Within PBEsol, Si: the Si(001) surface with 2 P and 2 H added, structure 7e225c is found to have an energy from the start of 0.04 eV.